1. LuCoPO (P4/nmm, no. 129), (001) plane strained biaxially by +1.5%: r2SCAN meta-GGA V/N 14.0 Å³/atom
2. CdHg₃F₈ (Pm, no. 6): r2SCAN meta-GGA static dielectric constant 14.0
3. TiGeSi₂O₈ (Immm, no. 71), (001) plane strained biaxially by +1.6%: r2SCAN+D3(BJ) (remark: without LO-TO splitting) top zone-centre optical mode 901 cm^-1
4. Ga4AlN5 (I-4): DFT (PBEsol) V/N 11.2 Å³/atom
5. NaGaS2 (I-42d): HSE06+BSE BSE refractive index at 589 nm 2.376
6. Zr₃S₄Se₂ (C2/m, no. 12): rVV10 lowest q = 0 optical phonon frequency ν_opt (minus sign if imaginary) 56.95 cm^-1
7. HfMo3Se2Te6 (P3m1): rVV10 V/N 26.3 Å³/atom
8. Ag₄Pd₄Ge (I4/mmm, no. 139): MACE-MPA-0 (machine-learned potential) bulk elastic modulus 107 GPa